formula  symmetry  system  theory  remark  result
freestanding anatase (I41/amd) TiO2 (100) slab with 8 cation layers  -  4 adsorbed HF per face in a 2×1 cell (72 Å²)  r²SCAN on r²SCAN+rVV10 geometries  not checked against measurements; sensitive to the arrangement of H  magnitude of the vacuum potential step across the slab 0.00 eV
the gas-phase reaction B(OiPr)3 + NH3 → B(NH2)(OiPr)2 + iPrOH  -  -  transition-state theory on r²SCAN-D4//PBE0-D3(BJ)  not checked against measurements; the barrier from the reactants' complex may be much higher  log10 of the pseudo-first-order rate coefficient (s⁻¹) at 200 °C under 100 Pa of the co-reactant -9.1; log10 of the pseudo-first-order rate coefficient (s⁻¹) at 300 °C under 100 Pa of the co-reactant -7.2; log10 of the pseudo-first-order rate coefficient (s⁻¹) at 400 °C under 100 Pa of the co-reactant -5.8
initially clean amorphous InGaZnO4 with 3.4 O atoms per nm² each replaced by 2 Br  -  surface unit cell of 1.16 nm²  r²SCAN+rVV10  a rebuilt layer, which a real surface needn't reach; one patch of a glass that a learned potential made  mean Bader charge before modification of surface In bonded to 3 Br of the added atoms 1.84 e; mean Bader charge of surface In bonded to 3 added Br, after modification 1.73 e; mean d(In–O) of intact back bonds, pre-modification, surface In receiving 3 added Br 2.184 Å; mean d(In–O) of intact back bonds, post-modification, surface In with 3 added Br 2.170 Å
monoclinic HfO2  P21/c  Cd on Hf's site, net spin 1 μB at charge +1 and 0 μB at charge 0  HSE06 hybrid DFT  the same atoms are lower as another defect; such values missed their lab check  effective phonon energy ħΩ in charge state +1, along the +1/0 configuration coordinate 27 meV; E_rel (q = 0, from the q = +1 geometry) 1.28 eV; Huang–Rhys factor on the q = 0 potential energy surface, starting from the q = +1 structure 35; effective phonon energy ħΩ in charge state 0, along the +1/0 configuration coordinate 31 meV; emission FWHM at 0 K for electron capture in charge state +1 0.55 eV